Within DFT (PBE), trigonal InBPAs (P3m1, #156) is found to have a formation energy of 0.31 eV/atom.